DFT results

| Compound | Space group | Case | Functional | Shear modulus [GPa] | Young's modulus [GPa] |
|---|---|---|---|---|---|
| Sr₅Bi₂O₂ | #123 | - | r2SCAN+rVV10 | 28 | 70 |
| Ba2CoGe2O7 | P-421m | - | r2SCAN+U | 34 | 89 |
| V₂IrB₂ | #58 | - | r²SCAN | 155 | 397 |
| Ni3Ir2 | R-3m | - | r²SCAN | 138 | 352 |
| Li₂MgH₄ | #65 | - | r²SCAN | 26 | 59 |
| Ag₂Au₂In | #12 | - | r²SCAN | 23 | 66 |
| Cu2Sb-type MnAlGe | P4/nmm | - | r²SCAN | 72 | 177 |
| SrZn₂P₂ | #164 | - | r²SCAN | 47 | 115 |
| PtIn | #12 | - | r²SCAN | 49 | 131 |
| Co₂MnGe | #225 | - | r²SCAN | 108 | 277 |
| Y2Te3 | Fddd | - | r²SCAN | 22 | 54 |
| calcium ferrite-type CaAl2O4 | Pnma | - | r²SCAN | 137 | 336.6 |
| La2Zn2Cl | R-3m | - | r²SCAN | 31 | 77 |
| cubic perovskite AgMgF₃ | - | - | r²SCAN | 44 | 115 |
| Ba4AsBr5 | Immm | - | r2SCAN+rVV10 | 12 | 31 |
| Ag2ZnMnO4 | P2/m | - | r2SCAN+U | 40 | 111 |
| anti-Ruddlesden–Popper Ca₄As₂O | - | - | r²SCAN | 46 | 111 |
| rock-salt PbPo | - | - | r2SCAN+rVV10 | 25 | 63 |
| La₃Nb₈O₂₄ | #12 | - | r²SCAN | 78 | 206 |
| Mg₁₆ZnAl₁₂ | #217 | NM calculation | r²SCAN | 32 | 80.3 |
| SrAl₂Se₄ | #70 | - | r²SCAN | 22 | 55 |
| LiBH4 | Ama2 | - | r²SCAN | 10 | 24 |
| ordered CdTe₀.₂S₀.₈ | #82 | - | r2SCAN+rVV10 | 16 | 43 |
| antiperovskite Co₃ZnC | - | - | r²SCAN | 93 | 243 |